First-principles data

Task: estimate the r2SCAN+rVV10 result for LaPt2B (P6222, hexagonal).
Answer: heat of formation -1.0 eV/atom

Task: estimate the DFT-r2SCAN result for dipotassium tungstate (C2/m, monoclinic).
Answer: heat of formation -2.4 eV/atom
In the lab, K2WO4 (C2/m) shows a formation enthalpy of -1581.6 kJ/mol (monoclinic, 298 K).

Q: What does r2SCAN+rVV10 give for β-silver metavanadate (Cm, monoclinic)?
A: The heat of formation is -1.9 eV/atom.

Task: estimate the r2SCAN+rVV10 result for CaBeGe (P4/nmm).
Answer: heat of formation -0.5 eV/atom